First-principles data

NpO$_{2}$F$_{2}$ (No. 166), two-dimensional structure, 1 layer | HSE06+D3(BJ) | total magnetic moment per atom: 0.20 μB per atom
trirutile Cr$_{2}$WO$_{6}$, (100) face, 9.1 Å film | PBEsol (remark: not the ground state) | E$_{surf}$: 1.28 J m-2
Nb$_{6}$MoSn (No. 200), As-for-Sn substitution (As$_{Sn}$), 1 in 4 | PBEsol | substitution energy: -0.62 eV
TiPt4Ni3Si8 (Pm), neutral Ni-on-Pt antisite (site 2 of 4), 32-atom cell, from the pure elements | PBEsol | energy of formation: 0.47 eV
Pt$_{2}$Cu$_{3}$Al$_{4}$ (No. 10) | HISS | density of states within about 0.4 eV of the Fermi energy: 0.271 states/eV per atom
TaNbPd (No. 129) | PBEsol | mean atomic volume: 16.6 Å³ per atom
Ga2Se5 (C2/m) | r2SCAN+D3(BJ) | average nearest-neighbor distance for selenium atoms: 2.450 Å
Ga2Al3As4Sb (Imm2), (010) surface, 4.1 Å film | r2SCAN+SOC (remark: doubtful: it includes the strain energy of another functional's geometry) | E$_{surf}$: 0.61 J m-2
RuNi$_{2}$Ga$_{3}$ (No. 123), (110) face, 8.5 Å film | BEEF-vdW | electron work function: 4.92 eV
SrMg$_{5}$In$_{6}$, (010) thin film, about 7 Å thick ({110} on the underlying tetragonal axes), with Ga for the outermost In | HSE06 (remark: doubtful) | density of states within about 0.2 eV of the Fermi energy: 0.409 states/eV per atom
WNi$_{2}$ (No. 191), (10$\bar{1}$0) face, 3.5 Å film | AM05 | density of states within about 0.2 eV of the Fermi energy: 1.541 states/eV per atom | spin polarization near the Fermi level: -18.73 % | largest single-site spin moment (m$_{max}$): 0.548 μ_B
Zr$_{2}$RhAu$_{6}$ (No. 12), (010) face, 3.8 Å film | HSE06 | electron work function: 4.68 eV
ordered Cd$_{0.75}$Zn$_{0.25}$Se (No. 215), Al-for-Zn substitution (Al$_{Zn}$), 1 in 4 | LDA | substitution energy: 0.13 eV
Y3IrPd2Al3 (P-62m), (10-10) surface, 6.0 Å film | PBEsol | E$_{surf}$: 1.43 J m-2
Li$_{2}$CdGe (No. 225), neutral Cd-on-Li antisite defect (Cd$_{Li}$), 32-atom cell | LAK | density of states within about 0.4 eV of the Fermi energy: 0.224 states/eV per atom
RbKAuP (P21/m) | HSE06 | computed width of the largest electronic gap close to E$_{F}$: 1.497 eV | computed energy separation between the highest filled and lowest empty states: 1.497 eV
Pt$_{2}$CuAl (No. 139), neutral Pt-on-Cu antisite defect (Pt$_{Cu}$), 32-atom cell | r²SCAN | density of states within about 0.4 eV of the Fermi energy: 0.261 states/eV per atom
MgCd$_{5}$SeTe$_{5}$ (No. 6), S-for-Te substitution (S$_{Te}$) (site 1 of 5), 1 in 10 | LDA | computed width of the largest electronic gap close to E$_{F}$: 0.449 eV | computed energy separation between the highest filled and lowest empty states: 0.449 eV
V$_{4}$Cr (No. 166), (10$\bar{1}$1) face, 3.4 Å film | r²SCAN | electron work function: 3.68 eV
ordered Hg$_{0.5}$Zn$_{0.5}$Se (No. 122) | PBEsol | polycrystalline shear modulus in the Voigt-Reuss-Hill approximation: 20.47 GPa | Hill-averaged Young's modulus: 54.95 GPa | C11: 74.79 GPa | C12: 50.33 GPa | C13: 49.74 GPa | C33: 72.52 GPa
MnFe$_{2}$Ni$_{3}$ (No. 12), (100) face, 14.9 Å film | r2SCAN+rVV10 | total magnetic moment per atom: 1.98 μB per atom
Cd2AlIn3O8 (R-3m) | SCAN+rVV10 | energy relative to the composition-weighted average of CdIn$_{2}$O$_{4}$ and CdAl$_{2}$O$_{4}$ in their Fd$\bar{3}$m forms: 29.23 meV/atom
At (No. 64), two-dimensional structure, 4 layers | HSE06+D3 | E$_{vac}$ − E$_{CBM}$: 4.68 eV
Sn$_{2}$PtS$_{5}$Se (No. 8), two-dimensional structure, 1 layer | HSE06+D3(BJ) (remark: doubtful: it includes the strain energy of another functional's geometry) | formation energy: -0.46 eV atom⁻¹